Computed values

hexagonal Ti4ZnAlC2 [P-6m2] by r²SCAN -> states at the Fermi level per eV per atom of its element (Ti 3d) 0.78, states at the Fermi level per eV per atom of its element (Zn 3d) 0.017, states at the Fermi level per eV per atom of its element (Al 3p) 0.16, states at the Fermi level per eV per atom of its element (C 2p) 0.062
Mn3TeS8 [R-3m] by r²SCAN+rVV10 -> mean Bader charge (Mn) 1.33 e, mean Bader charge (Te) 1.38 e, mean Bader charge (S) -0.67 e
tetragonal ordered Fe2NiGe0.5Si0.5 [P-4m2] by r²SCAN -> shear modulus 84.9 GPa, Young's modulus 223 GPa, Poisson ratio 0.31, density 8.01 g/cm³, hydrostatic bulk modulus 198 GPa, universal anisotropy index 1.6
Zr2IrGa [P21/m] by r²SCAN -> electrons per atom (filled shells, Zr 4d) 2.9, band centre from the Fermi level (filled shells, Zr 4d) -2.38 eV, electrons per atom (filled shells, Ir 5d) 7.9, band centre from the Fermi level (filled shells, Ir 5d) -3.33 eV, electrons per atom (filled shells, Ga 4s) 1.2, band centre from the Fermi level (filled shells, Ga 4s) -6.72 eV
Ba2Ag(BO3)2 [C2/m] by r²SCAN -> electron mass (along b) 0.35 m_e, electron mass (along c) 9.3 m_e
tetragonal BaCeTi2O5 [P4/mmm] by r²SCAN+U -> volume 13.4 Å³ per atom
tetragonal ordered Ba0.5Sr0.5HfO3 [I-42m] by r²SCAN -> mean Bader charge (Ba) 1.56 e, mean Bader charge (Sr) 1.63 e, mean Bader charge (Hf) 2.68 e, mean Bader charge (O) -1.43 e
rhombohedral Sr6Ga5N [R-3c] by r²SCAN -> mean Bader basin volume (Sr) 22.2 Å³, mean Bader basin volume (Ga) 35.3 Å³, mean Bader basin volume (N) 21.6 Å³
Ti2NbS6 [C2/m] by r²SCAN+rVV10 -> absorption of a small sphere in water (400 to 700 nm) 18 μm²/μm³, absorption of a small sphere in water (700 to 1350 nm) 4.9 μm²/μm³
Tl3CrSe4 [I-43m] by r²SCAN+rVV10 -> sizes of spin moments (with spin-orbit coupling, Cr) 1.58 μB, net spin moment (with spin-orbit coupling) 1.00 μB per formula unit
Fe14ZnGa [Cmmm] by r²SCAN -> nearest neighbours (Fe–Fe) 2.45 Å, nearest neighbours (Fe–Ga) 2.49 Å, nearest neighbours (Fe–Zn) 2.49 Å
orthorhombic CuMgAuO4 [Imma] by r²SCAN shifted to the HSE06 gap -> refractive index at 589 nm (along a) 2.66, refractive index at 589 nm (along b) 2.31, refractive index at 589 nm (along c) 1.91